Relaxed structures from a DFT study of interstitial O near the interface of Hf0.5Zr0.5O2/SiO2 on Si(001)

They can include metastable forms and reference structures, such as a clean host or a free molecule. Learned potentials proposed many of the starting structures, and made any amorphous part.

A periodic cell (H4Hf17O130Si122Zr16), relaxed in r2SCAN:
289
Lattice="10.8885 0 0 0 10.8885 0 1.0861 -0.355 38.0228" pbc="T T T"
O 2.866 2.708 0.161
O 8.33 8.084 0.229
Si 4.052 3.827 0.293
Si 9.479 9.235 0.3
Si 1.621 1.691 0.443
Si 2.034 7.021 0.401
Si 4.128 9.364 0.425
Si 7.218 6.938 0.525
Si 7.527 1.76 0.61
Si 9.2 3.545 0.622
Si 2.862 0.028 1.633
Si 0.269 8.121 1.562
Si 5.695 2.767 1.67
Si 3.063 5.44 1.738
Si 8.517 -0.005 1.75
Si 8.338 5.358 1.815
Si 5.654 8.177 1.756
Si 0.127 2.741 1.863
Si 4.295 1.365 2.992
Si 9.808 6.776 3.013
Si 1.555 9.514 3.01
Si 1.583 4.142 3.077
Si 4.367 6.79 3.144
Si 7.053 9.556 3.063
Si 9.813 1.283 3.215
Si 6.948 4.09 3.173
Si 5.654 0.019 4.395
Si 2.951 2.73 4.385
Si 0.241 5.479 4.45
Si 2.937 8.18 4.395
Si 8.428 8.154 4.379
Si 8.372 2.698 4.451
Si 5.674 5.46 4.546
Si 0.289 10.827 4.505
Si 1.631 1.369 5.797
Si 7.002 1.361 5.789
Si 4.272 4.079 5.806
Si 9.754 4.089 5.781
Si 1.59 6.844 5.787
Si 7.082 6.833 5.815
Si 4.305 9.539 5.769
Si 9.758 9.495 5.798
Si 8.389 0.001 7.112
Si 0.236 2.73 7.133
Si 5.656 2.73 7.142
Si 2.936 5.478 7.134
Si 5.685 8.194 7.139
Si 2.976 0.019 7.165
Si 8.418 5.451 7.17
Si 0.23 8.163 7.166
Si 4.333 1.383 8.53
Si 9.736 1.37 8.476
Si 1.584 4.124 8.483
Si 7.015 4.089 8.496
Si 4.313 6.82 8.493
Si 9.769 6.816 8.538
Si 1.589 9.54 8.503
Si 7.051 9.558 8.495
Si 11.079 -0.001 9.832
Si 8.364 2.719 9.847
Si 2.97 2.798 9.831
Si 5.723 0.032 9.866
Si 5.666 5.457 9.857
Si 11.129 5.454 9.878
Si 2.973 8.198 9.858
Si 8.393 8.198 9.865
Si 1.572 1.413 11.08
Si 9.704 4.103 11.178
Si 1.609 6.836 11.213
Si 7.011 6.84 11.197
Si 4.379 9.555 11.199
Si 7.043 1.376 11.285
Si 4.33 4.117 11.265
Si 9.721 9.563 11.259
Si 3.009 0.138 12.388
Si 11.058 2.685 12.443
Si 8.371 5.499 12.538
Si 2.986 5.526 12.601
Si 5.706 8.185 12.622
Si 11.128 8.199 12.556
Si 8.347 -0.011 12.696
Si 5.691 2.75 12.652
Si 1.521 4.087 13.71
Si 1.702 9.64 13.685
Si 9.739 6.856 13.911
Si 4.29 1.365 13.958
Si 9.775 1.365 13.952
Si 7.046 4.165 13.975
Si 4.304 6.898 14.045
Si 7.007 9.507 14.136
Si 0.587 0.213 15.101
Si 2.61 2.58 15.079
Si 10.933 5.239 15.078
Si 3.313 8.762 15.131
Si 8.712 3.04 15.197
Si 5.099 10.417 15.224
Si 5.909 5.752 15.333
Si 8.246 7.888 15.434
O 1.583 1.413 15.596
O 9.836 4.144 15.678
O 7.082 6.797 15.796
H 0.789 5.886 16.181
O 2.953 3.459 16.403
O 8.049 2.38 16.536
O 11.222 10.218 16.462
H 5.367 -0.086 16.64
O 2.497 8.552 16.565
O 5.253 5.25 16.734
O 8.955 8.208 16.888
Si 1.349 9.348 17.398
Si 2.489 3.535 17.954
Si 7.899 2.804 18.089
O 1.031 4.249 18.116
Si 5.304 4.655 18.229
O 9.927 6.092 18.172
Si 9.799 7.698 18.184
O 11.295 8.309 18.189
O 6.441 3.492 18.28
O 2.131 10.3 18.437
O 2.389 2.033 18.499
O 9.24 3.612 18.486
O 3.786 4.236 18.656
Si 10.464 4.668 18.767
O 7.833 1.439 18.957
Si 1.95 0.744 19.328
O 5.805 5.738 19.329
O 9.057 8.25 19.544
O 11.225 0.896 19.644
O 6.428 10.175 19.826
Si 7.364 0.546 20.19
O 10.669 4.77 20.343
O 8.979 -0.156 20.602
O 2.827 0.632 20.661
Si 6.306 5.393 20.85
O 7.771 4.763 20.935
Si 10.347 0.863 20.977
Si 9.033 9.023 20.957
Hf 5.653 8.854 21.144
O 6.905 1.309 21.495
O 5.291 4.305 21.523
O 3.807 8.3 21.49
O 9.861 2.242 21.624
O 6.177 6.855 21.581
O 3.183 5.837 21.832
O 7.673 8.773 21.796
Zr 9.514 4.373 21.894
O 10.179 8.802 21.986
O 11.173 0.248 22.206
O 2.864 3.25 22.161
Si 3.89 4.465 22.282
Si 2.943 7.309 22.447
O 1.399 7.645 22.495
Hf 2.878 1.146 22.565
O 5.527 10.011 22.71
O 9.158 6.187 22.809
O 11.21 4.713 23.172
Zr 0.696 9.373 23.331
O 2.645 10.085 23.331
Zr 7.521 7.274 23.366
Hf 6.724 0.793 23.451
O 4.582 1.542 23.534
O 1.408 1.951 23.58
O 8.623 0.529 23.681
O 8.943 3.345 23.755
Hf 10.258 1.666 23.855
O 3.957 4.597 23.939
O 6.744 5.417 23.908
O 3.444 7.409 24.07
Hf 1.802 3.87 24.258
Zr 10.5 6.279 24.418
O 5.874 7.842 24.454
Zr 4.396 9.479 24.458
O 6.669 2.271 24.817
O 8.764 7.823 24.825
O 10.925 -0.098 24.851
O 11.473 8.045 24.946
Hf 5.079 6.009 25.088
Zr 7.697 4.087 25.155
O 6.18 10.486 25.203
O 11.081 3.009 25.377
O 1.365 5.611 25.398
O 3.626 0.23 25.5
Zr 4.643 2.237 25.541
O 9.254 5.552 25.788
O 2.771 2.984 25.884
O 5.563 4.127 26.07
Hf 2.162 7.368 26.199
O 6.761 6.184 26.433
O 3.781 8.757 26.364
O 3.747 6.052 26.584
O 8.76 9.702 26.74
Hf 8.406 7.435 26.785
Hf 10.679 10.45 26.805
O 7.866 3.515 27.122
O 1.349 9.124 27.13
Zr 6.897 10.42 27.076
O 1.614 0.753 27.243
O 10.03 1.437 27.191
Hf 0.986 2.645 27.181
O 5.011 1.187 27.316
Zr 3.261 10.495 27.35
O 6.761 8.504 27.651
O 10.157 7.37 27.877
Zr 6.508 4.844 27.989
O 1.951 6.839 28.215
O 10.405 3.92 28.275
O 7.386 0.974 28.418
O 2.279 3.625 28.425
Hf 8.927 2.425 28.515
O 4.888 3.709 28.649
Zr 3.337 5.374 28.576
O 8.079 6.038 28.629
O 5.177 6.318 28.987
O 5.07 10.081 28.991
O 10.493 10.161 28.973
Hf 9.938 5.681 29.105
Zr 11.643 8.43 29.13
Zr 5.654 1.964 29.177
O 2.514 9.621 29.297
Hf 5.808 8.152 29.424
O 11.72 1.814 29.596
O 7.31 3.393 29.559
O 3.814 1.353 29.908
Hf 2.36 2.821 30.325
O 11.022 6.851 30.323
O 9.208 1.787 30.448
O 2.835 4.986 30.473
O 7.419 8.171 30.478
Hf 3.657 10.28 30.648
Zr 10.83 0.352 30.714
O 9.592 4.55 30.934
O 4.646 8.546 31.079
O 11.574 9.255 31.095
O 5.871 2.345 31.354
Zr 7.915 3.108 31.566
O 2.032 0.735 31.676
O 1.098 3.549 31.838
O 3.552 3.256 32.147
Si 7.708 8.337 32.056
Si 10.629 4.362 32.16
O 7.095 4.864 32.188
O 2.451 7.128 32.327
Hf 11.134 7.752 32.329
O 9.145 7.74 32.382
O 7.477 9.891 32.437
O 9.884 0.093 32.495
Si 4.866 2.468 32.625
Zr 2.572 5.082 32.584
O 11.265 5.694 32.797
O 3.19 9.723 32.808
O 7.759 1.624 32.867
O 6.507 7.519 32.885
O 4.292 0.987 33.012
Si 8.401 0.169 33.112
Si 2.763 0.368 33.103
O 4.755 5.856 33.072
Hf 4.094 7.87 33.073
O 9.779 3.471 33.244
Si 6.407 5.865 33.215
O 5.456 3.215 33.952
O 11.213 8.664 34.084
O 1.933 0.712 34.41
O 2.469 5.147 34.555
O 7.215 5.762 34.629
O 8.237 -0.049 34.729
Si 9.993 3.342 34.899
O 3.443 7.565 34.931
O 11.526 2.804 35.223
O 8.808 2.405 35.434
O 3.499 2.467 35.435
O 9.641 4.823 35.435
O 9.292 7.386 35.383
Si 5.124 2.73 35.488
Si 10.777 8.08 35.51
Si 1.975 1.873 35.555
Si 8.504 5.988 35.605
Si 2.473 6.407 35.568
Si 7.805 1.153 35.72
O 6.198 1.501 35.675
O 11.856 6.93 35.878
O 5.451 3.769 36.706
O 10.827 9.187 36.727
O 1.902 1.18 37.02
O 2.916 5.849 37.031
O 7.87 5.953 37.101
O 8.139 0.702 37.225
H 5.856 9.576 37.232
H 10.779 3.62 37.322
O 4.124 7.878 37.98

A periodic cell (H8Hf34O261Si244Zr32), relaxed in HSE06:
579
Lattice="10.8885 10.8885 0 -10.8885 10.8885 0 1.0861 -0.355 38.0228" pbc="T T T"
O -2.554 8.104 0.22
O -8.025 13.607 0.162
O 2.864 13.606 0.159
O -2.556 18.992 0.22
Si -1.416 9.261 0.272
Si -6.85 14.733 0.297
Si 4.037 14.733 0.295
Si -1.418 20.149 0.273
Si 1.604 1.721 0.428
Si 2.018 7.05 0.382
Si -6.77 9.383 0.435
Si 4.119 9.384 0.437
Si 1.604 12.608 0.423
Si 2.016 17.938 0.383
Si -3.673 6.966 0.508
Si -3.675 17.853 0.507
Si -1.701 3.567 0.628
Si -3.375 12.678 0.585
Si 7.513 12.68 0.588
Si -1.701 14.454 0.624
Si 0.256 8.143 1.553
Si -8.049 10.936 1.628
Si 2.839 10.937 1.628
Si 0.255 19.032 1.552
Si 3.035 5.455 1.725
Si -2.397 10.898 1.721
Si 8.49 10.898 1.722
Si -5.207 13.664 1.668
Si 5.68 13.666 1.669
Si 3.034 16.343 1.724
Si -2.566 5.379 1.812
Si -5.242 8.187 1.755
Si 5.646 8.186 1.756
Si -2.566 16.266 1.809
Si 0.112 2.755 1.864
Si 0.112 13.643 1.859
Si -1.088 6.788 3.002
Si -9.349 9.528 3.003
Si 1.54 9.528 3.005
Si -6.606 12.261 2.984
Si 4.281 12.261 2.985
Si -1.089 17.675 2.999
Si 1.571 4.152 3.074
Si -6.536 6.794 3.13
Si 4.352 6.793 3.132
Si -3.843 9.565 3.053
Si 7.045 9.564 3.053
Si 1.569 15.039 3.071
Si -1.095 1.284 3.197
Si -3.954 4.102 3.166
Si -1.094 12.174 3.196
Si -3.953 14.99 3.164
Si -2.529 2.701 4.44
Si 0.225 5.483 4.445
Si -7.965 8.184 4.387
Si -2.471 8.159 4.374
Si 2.923 8.184 4.39
Si -5.246 10.91 4.387
Si 5.641 10.91 4.387
Si -7.948 13.622 4.382
Si -2.528 13.59 4.439
Si 2.939 13.623 4.381
Si 0.224 16.37 4.441
Si -2.47 19.045 4.371
Si -5.236 5.463 4.541
Si -10.62 10.829 4.498
Si 0.268 10.83 4.499
Si -5.234 16.349 4.541
Si -1.144 4.084 5.774
Si 4.265 4.074 5.806
Si -3.819 6.83 5.805
Si 1.581 6.838 5.783
Si -6.59 9.537 5.76
Si -1.14 9.491 5.798
Si 4.298 9.537 5.762
Si -3.895 12.245 5.781
Si 6.993 12.244 5.781
Si -9.269 12.252 5.788
Si 1.617 12.255 5.789
Si -1.144 14.973 5.772
Si 4.262 14.964 5.804
Si -3.817 17.717 5.804
Si 1.58 17.726 5.778
Si -1.139 20.375 5.795
Si 0.227 2.721 7.13
Si 2.924 5.465 7.137
Si -5.215 8.188 7.137
Si 5.677 8.185 7.136
Si -2.513 10.881 7.114
Si 8.376 10.875 7.11
Si -5.237 13.61 7.142
Si 0.225 13.612 7.132
Si 5.649 13.613 7.138
Si 2.919 16.355 7.135
Si -2.484 5.443 7.162
Si 0.22 8.153 7.166
Si -7.922 10.899 7.159
Si 2.965 10.902 7.159
Si -2.481 16.33 7.163
Si 0.221 19.037 7.163
Si -1.157 1.349 8.467
Si -3.876 4.075 8.493
Si 1.576 4.106 8.489
Si -6.583 6.805 8.485
Si -1.132 6.8 8.535
Si 4.313 6.803 8.486
Si -9.302 9.519 8.492
Si -3.849 9.543 8.502
Si 1.586 9.525 8.495
Si 7.043 9.539 8.501
Si -1.16 12.246 8.474
Si -6.562 12.26 8.525
Si 4.326 12.265 8.522
Si -3.872 14.963 8.496
Si 1.57 15 8.491
Si -1.128 17.687 8.536
Si 2.966 2.776 9.84
Si 2.972 8.178 9.85
Si 0.184 10.867 9.824
Si 11.075 10.857 9.82
Si 8.364 13.584 9.843
Si 2.965 13.672 9.837
Si -5.23 5.441 9.852
Si 0.224 5.433 9.88
Si 5.665 5.438 9.857
Si -7.924 8.172 9.856
Si -2.508 8.173 9.874
Si 8.385 8.168 9.876
Si -5.181 10.908 9.873
Si 5.71 10.912 9.863
Si -2.524 13.592 9.857
Si 0.221 16.323 9.892
Si 1.574 1.364 11.07
Si 1.572 12.268 11.071
Si -1.185 4.064 11.184
Si -3.89 6.809 11.208
Si 1.607 6.813 11.201
Si 7.008 6.804 11.214
Si -6.521 9.524 11.194
Si 4.373 9.536 11.189
Si -1.191 14.966 11.208
Si 1.6 17.703 11.22
Si 4.337 4.097 11.268
Si -1.165 9.535 11.256
Si 9.727 9.53 11.257
Si -3.846 12.245 11.289
Si 7.044 12.244 11.281
Si 4.329 14.995 11.267
Si 0.187 2.636 12.432
Si -7.909 10.96 12.402
Si 2.985 10.978 12.392
Si 0.191 13.538 12.445
Si -2.54 5.441 12.545
Si 2.985 5.512 12.592
Si -5.196 8.17 12.626
Si 0.247 8.168 12.556
Si 5.707 8.181 12.611
Si 5.695 13.624 12.649
Si -2.547 16.338 12.588
Si 2.981 16.402 12.611
Si 0.234 19.054 12.58
Si -2.538 10.846 12.69
Si 8.356 10.847 12.684
Si -5.195 13.615 12.666
Si 1.563 4.022 13.687
Si -9.209 9.597 13.749
Si 1.689 9.603 13.73
Si 1.551 14.929 13.719
Si -1.13 6.784 13.873
Si -6.592 12.187 13.925
Si -1.089 12.202 13.936
Si 4.296 12.215 13.915
Si 9.791 12.204 13.936
Si -1.147 17.697 13.93
Si 4.275 6.931 14.018
Si 7.024 15.017 14.022
Si -6.622 6.922 14.056
Si -3.864 9.469 14.13
Si 7.037 9.475 14.127
Si -3.873 15.004 14.056
Si 0.075 5.16 15.03
Si 2.644 2.505 15.067
Si 2.646 13.41 15.082
Si 0.055 16.062 15.069
Si 0.573 0.18 15.165
Si -2.158 2.971 15.19
Si -7.596 8.779 15.227
Si 3.341 8.804 15.175
Si -5.765 10.39 15.226
Si 5.146 10.42 15.192
Si 0.589 11.068 15.155
Si -2.151 13.839 15.211
Si -5.018 5.775 15.326
Si 5.85 5.792 15.319
Si -2.608 7.818 15.391
Si 8.258 7.847 15.463
O 1.573 1.393 15.594
O -1.012 4.065 15.641
O 1.586 12.28 15.591
O -1.035 14.963 15.669
O -3.795 6.766 15.758
O 7.074 6.772 15.766
H 0.899 5.791 16.083
H 0.836 16.691 16.155
O 3.071 3.298 16.418
O 3.068 14.192 16.442
O 8.15 13.143 16.539
O 0.376 10.246 16.56
H -5.477 10.822 16.624
H 5.414 10.831 16.6
O -2.674 13.073 16.561
O 0.338 21.148 16.573
O 5.066 5.509 16.724
O 2.625 8.736 16.674
O 5.141 16.321 16.743
O 2.515 19.562 16.7
O -1.847 8.063 16.833
O -1.967 19.005 16.95
Si 1.38 9.377 17.508
Si 1.307 20.266 17.55
O -0.745 5.838 17.832
O -4.332 14.615 17.758
Si 2.638 3.352 17.974
Si -0.942 7.429 18.022
Si -3.022 13.703 18.014
Si 7.876 13.655 18.048
Si 2.601 14.288 17.987
O 6.544 14.567 17.996
O -0.84 16.84 17.997
O 1.123 3.946 18.14
Si 5.329 4.718 18.102
O 0.49 8.163 18.093
O 1.093 14.924 18.096
Si 5.329 15.612 18.175
Si -1.093 18.427 18.201
O 0.349 19.156 18.227
O -1.614 3.459 18.536
O -1.637 14.409 18.511
O 3.881 4.186 18.623
Si -0.339 4.486 18.641
O -8.173 12.768 18.607
O 2.616 12.821 18.637
O -8.916 10.266 18.724
O 1.98 10.271 18.715
O 3.852 15.106 18.651
Si -0.364 15.432 18.657
O 7.418 12.442 18.986
O -3.579 12.626 19.057
O 5.923 5.607 19.316
O -5.007 5.706 19.346
O -1.677 7.608 19.463
Si -8.816 11.65 19.563
Si 2.032 11.65 19.569
O -1.869 18.668 19.633
O 0.573 1.285 19.922
O 6.636 10.129 20.006
O -4.531 10.356 20.009
O 0.519 12.092 19.963
O -0.199 4.859 20.202
O -0.157 15.679 20.231
Si 7.509 11.487 20.274
Si -3.502 11.598 20.289
O 9.107 11.213 20.434
O -1.899 11.267 20.369
Si -4.528 16.136 20.833
Si -4.525 5.374 20.859
O -7.975 11.479 20.923
O 2.907 11.495 20.913
Si -1.459 7.963 21.006
Si -0.523 1.089 21.068
O -3.079 4.718 21.121
Si -0.619 11.928 21.072
O -3.072 15.512 21.105
Si -1.695 18.925 21.23
O -2.884 8.847 21.255
Hf 5.978 8.852 21.335
O -0.318 8.948 21.383
Hf -4.995 9.006 21.366
O 6.331 6.721 21.529
O -5.595 15.085 21.484
O 5.293 15.211 21.51
O -4.503 6.852 21.569
O -0.532 19.893 21.597
O 3.284 5.792 21.718
O 7.065 12.139 21.675
O -3.851 12.176 21.747
O 3.212 16.713 21.746
Zr -1.179 4.549 21.837
Zr -1.174 15.396 21.833
O -0.868 2.495 21.877
O -0.894 13.338 21.901
O -6.768 8.296 21.976
O 4.13 8.285 21.967
O 7.843 8.615 22.039
O -1.594 6.755 22.098
O -1.567 17.529 22.1
O 2.879 3.171 22.219
O 2.892 14.083 22.216
O 1.52 18.642 22.214
Si 3.907 4.396 22.255
O 1.548 7.663 22.253
Si 3.889 15.336 22.261
Si 3.028 7.202 22.446
O -0.11 11.13 22.396
O 10.958 11.223 22.376
Si 2.981 18.137 22.456
O -3.308 8.965 22.631
O 5.395 10.314 22.621
O -5.718 10.463 22.671
Hf -7.702 11.933 22.826
Hf 3.14 11.972 22.812
Zr 0.674 9.246 23.127
O 0.384 4.834 23.177
O 0.38 15.713 23.182
Zr 0.643 20.172 23.176
O 2.526 10.006 23.301
Zr -3.346 6.724 23.417
O -8.367 10.012 23.378
Zr -3.316 17.567 23.362
Hf -4.347 11.78 23.626
Hf 6.582 11.788 23.573
O 4.894 12.866 23.619
O 1.528 12.733 23.667
O -6.006 12.915 23.696
O 1.588 1.845 23.754
O 3.832 4.646 23.905
O -4.431 5.082 23.9
O 3.823 15.54 23.915
O -4.435 15.955 23.876
Hf -0.458 1.601 23.974
O -2.044 4.949 23.953
Hf -0.501 12.456 23.985
O 8.402 12.938 24.028
O -2.049 15.799 23.973
O 3.351 7.236 24.114
O 5.872 7.658 24.106
O -2.509 12.915 24.07
O 3.297 18.146 24.123
Hf 1.843 3.851 24.206
O -5.067 7.637 24.199
Zr -6.499 9.246 24.237
Zr 4.425 9.237 24.168
Hf 1.823 14.737 24.206
O 0.56 7.869 24.715
O 0.544 18.759 24.734
Zr -0.471 6.059 24.801
O -0.252 10.671 24.817
O 10.6 10.692 24.8
Zr -0.48 16.945 24.78
O -2.187 18.366 24.837
O -2.178 7.484 24.877
O -4.661 10.172 24.944
O 6.224 10.204 24.939
Hf 5.03 5.969 25.049
O 3.686 11.245 25.091
Zr -3.396 14.549 25.076
Zr 7.502 14.557 25.079
Hf 5.01 16.84 25.079
O -7.175 11.238 25.162
O 0.104 3.116 25.301
O 0.112 13.974 25.3
O 1.381 5.516 25.494
O 1.367 16.395 25.493
O -4.324 12.59 25.619
O 6.579 12.614 25.57
Zr -6.363 13.133 25.818
Zr 4.536 13.114 25.765
O 2.687 3.048 25.947
O 2.692 13.905 25.916
O -5.311 14.95 25.989
O 5.57 14.934 25.997
Hf 2.137 7.348 26.067
O -7.224 8.799 26.129
O 3.689 8.806 26.076
Hf 2.109 18.237 26.08
O -4.194 6.283 26.413
O 6.691 6.299 26.39
O 3.75 6.078 26.578
O -2.28 9.783 26.609
O 8.611 9.779 26.59
O 3.723 16.965 26.592
O -1.104 6.019 26.679
O -1.112 16.916 26.661
Hf 8.291 7.603 26.846
Hf -0.365 10.466 26.847
Hf 10.515 10.48 26.847
Zr -4.075 10.662 26.827
Zr 6.814 10.662 26.816
O 1.449 0.815 26.934
Hf -2.601 7.604 26.875
O 1.258 9.143 26.94
O 1.457 11.694 26.936
O -2.911 3.773 26.979
Zr -7.886 10.505 27.008
Zr 3.012 10.497 26.969
O -2.912 14.662 26.976
O 1.24 20.043 26.952
O -0.958 1.508 27.121
O -0.955 12.385 27.127
Hf 0.913 2.755 27.206
Hf 0.917 13.631 27.206
O -6.192 11.798 27.433
O 4.704 11.792 27.383
O -4.378 8.821 27.64
O 6.512 8.827 27.629
Zr -4.398 4.943 27.977
Zr -4.401 15.833 27.958
O 1.883 6.896 28.111
O -0.939 7.939 28.125
O 1.858 17.782 28.122
O -0.95 18.826 28.119
O 7.263 12.053 28.238
O -0.508 3.943 28.276
O -3.619 12.041 28.257
O -0.507 14.832 28.264
O 2.235 3.783 28.394
O 2.246 14.667 28.38
Hf -2.023 13.418 28.464
Hf 8.865 13.418 28.466
O -5.985 14.553 28.502
O 4.903 14.565 28.531
Zr 3.338 5.495 28.562
O -2.871 6.188 28.632
Zr 3.332 16.389 28.57
O -2.875 17.076 28.612
Hf -0.937 5.883 28.837
Hf -0.942 16.773 28.825
O -5.702 6.419 28.929
O 5.193 6.417 28.921
O 2.766 9.722 28.945
O -0.278 10.35 28.942
O 10.59 10.358 28.939
O -8.144 9.727 28.977
Zr 0.814 8.534 29.058
Zr 0.791 19.426 29.064
Zr -5.29 12.787 29.278
Zr 5.598 12.79 29.275
O 0.903 12.777 29.445
O 0.901 1.885 29.454
Hf -5.124 8.348 29.475
Hf 5.768 8.348 29.465
O -3.604 14.369 29.487
O 7.289 14.37 29.491
O -5.494 10.475 29.719
O 5.395 10.48 29.705
O -7.16 12.405 29.978
O 3.727 12.402 29.96
O 0.181 6.951 30.203
O 0.158 17.841 30.206
Hf 2.347 2.975 30.285
O -1.644 12.777 30.347
Hf 2.349 13.864 30.277
O 2.896 5.105 30.449
O 9.238 12.775 30.351
O -3.518 8.225 30.468
O 7.369 8.228 30.467
O 2.871 15.995 30.451
Hf -7.284 10.377 30.61
Hf 3.6 10.374 30.591
Zr -0.011 11.393 30.663
Zr 10.871 11.392 30.669
O -1.343 4.672 30.838
O -1.345 15.554 30.831
O -6.477 8.49 30.987
O 4.413 8.492 30.975
O 0.902 9.375 30.971
O 0.865 20.262 30.979
O -5.05 13.406 31.338
O 5.841 13.402 31.334
Zr -2.976 14.149 31.492
Zr 7.915 14.148 31.496
O 1.959 0.86 31.691
O 1.055 3.702 31.74
O 1.967 11.753 31.682
O 1.053 14.578 31.74
Si -3.172 8.43 32.028
Si 7.709 8.433 32.029
Si -0.31 15.392 32.048
Si -0.308 4.513 32.055
O 3.505 14.281 32.141
O 3.499 3.388 32.151
O -3.81 4.956 32.18
Hf 0.278 7.877 32.228
O -3.808 15.847 32.179
Hf 0.264 18.758 32.231
O 2.404 7.225 32.344
O -1.71 7.877 32.28
O 2.397 18.109 32.348
O -1.723 18.761 32.292
O -3.418 9.977 32.401
O 7.467 9.98 32.401
O -1.008 11.019 32.375
O 9.876 11.027 32.384
Zr 2.515 5.196 32.556
Si -6.066 13.498 32.608
Si 4.825 13.501 32.605
Zr 2.507 16.079 32.558
O 0.344 5.829 32.709
O -3.08 12.616 32.723
O 7.803 12.62 32.732
O 0.34 16.708 32.704
O -7.674 9.852 32.784
O 3.223 9.855 32.776
O -4.367 7.618 32.861
O 6.509 7.621 32.86
O 4.745 5.975 33.05
Hf -6.83 7.966 33.045
Hf 4.067 7.971 33.04
Si -2.479 11.156 33.019
Si 8.404 11.159 33.025
O -6.632 12.018 32.985
O 4.26 12.023 32.986
Si -8.141 11.374 33.083
Si 2.753 11.376 33.075
O 4.748 16.867 33.055
O -1.103 3.606 33.175
Si -4.496 5.971 33.199
Si 6.39 5.97 33.197
O -1.106 14.49 33.171
O -5.464 14.211 33.944
O 5.424 14.216 33.941
O 0.304 8.724 34.023
O 0.299 19.609 34.024
O 1.927 0.79 34.403
O 1.929 11.681 34.394
O 2.446 5.241 34.51
O 2.441 16.127 34.512
O -3.686 5.858 34.608
O -2.631 10.972 34.639
O 8.25 10.971 34.644
O -3.691 16.75 34.607
Si -0.89 3.446 34.832
Si -0.893 14.334 34.828
O 3.427 7.652 34.901
O 3.418 18.539 34.907
O 0.632 2.889 35.183
O 0.629 13.776 35.179
O -1.614 7.468 35.345
O -1.619 18.357 35.348
O 3.489 2.54 35.432
O -1.247 4.914 35.391
O -2.084 13.401 35.351
O 3.487 13.432 35.428
O 8.808 13.4 35.352
O -1.251 15.803 35.385
Si 1.963 1.953 35.542
Si 2.46 6.494 35.532
Si -0.125 8.151 35.457
Si 1.962 12.84 35.536
Si -5.776 13.69 35.471
Si 5.111 13.694 35.469
Si 2.453 17.379 35.536
Si -0.129 19.038 35.459
Si -2.391 6.068 35.576
O -4.681 12.474 35.612
O 6.207 12.48 35.613
Si -2.394 16.956 35.575
Si -3.071 12.145 35.657
Si 7.815 12.148 35.659
O 0.954 7.008 35.827
O 0.946 17.892 35.831
O -0.077 9.229 36.701
O -5.449 14.691 36.717
O 5.436 14.695 36.715
O -0.08 20.118 36.701
O 1.883 1.256 37.002
O 2.889 5.921 36.991
O 1.884 12.143 36.996
O 2.884 16.806 36.994
O -3.012 6.006 37.074
O -3.014 16.891 37.073
H -5.039 9.6 37.247
H 5.852 9.601 37.249
O -2.732 11.691 37.158
O 8.153 11.695 37.161
H -0.139 3.635 37.319
H -0.14 14.523 37.315
O -6.769 7.898 37.987
O 4.12 7.9 37.988
